Q: What does r2SCAN on r2SCAN+rVV10 geometries give for a surface O atom (bonded to Si, and to Zn of the adsorbate; 0.2 Å below the adsorbate-free surface's top heavy atom) beside the adsorbed product of the step O-ZnMe* + O3 → O-Zn(OOOMe)* (earlier: ZnMe2 binds at O-H and loses Me as CH4) on α-cristobalite SiO2(101) with 4.9 single silanols per nm² (coverage 0.61 per nm²) (remark: the product may have lower forms)?
A: The ground-state partial charge on O from Bader analysis is -1.46 e and the Bader charge of O with the core hole (hole charge included) is -0.82 e.

Task: estimate the r2SCAN on r2SCAN+rVV10 geometries result for a surface O atom (bonded to 3 Zr, and to Al of the adsorbate; 0.8 Å below the adsorbate-free surface's top heavy atom) beside intact adsorbed AlCl3 on hydroxylated (-111) surface of monoclinic ZrO<sub>2</sub> with 4.5 bridging OH groups per nm² (adsorbed at a surface density of 0.75 × 10¹⁴ per cm²) (remark: a bond of the surface opens).
Answer: ground-state partial charge on O from Bader analysis -1.46 e and Bader charge of O with the core hole (hole charge included) -0.89 e

Q: What does r2SCAN on r2SCAN+rVV10 geometries give for an O atom (in C7H5CoO2; bonded to C, and to 2 Hf of the surface) of reacted CoCp(CO)2 (turned into C7H7CoNO2 (with NH2 from the slab, on Hf)) on aminated (001) surface of monoclinic HfO<sub>2</sub> with 3.8 bridging NH<sub>2</sub> and 3.8 bridging OH groups per nm² (adsorbed at a surface density of 0.95 × 10¹⁴ per cm²) (remark: the surface is metastable, as it has a lower form; other products may be lower; less sure, as electrons probably drifted into a level that the hole pulls down)?
A: The Bader charge of O with the core hole (hole charge included) is -0.78 e and the gain in QTAIM electron population of the adsorbate due to the core hole (exaggerates the charge transfer) is 0.31.

Task: estimate the r2SCAN on r2SCAN+rVV10 geometries result for a surface O atom (bonded to H and 3 Zn; level with the adsorbate-free surface's top heavy atom) beside reacted H2S (split into SH (on Zn) and H (on O)) on pristine (10-10)-oriented slab of wurtzite-phase ZnO (adsorbed at a surface density of 0.75 × 10¹⁴ per cm²) (remark: other products may be lower).
Answer: ground-state partial charge on O from Bader analysis -1.28 e and Bader charge of O with the core hole (hole charge included) -0.84 e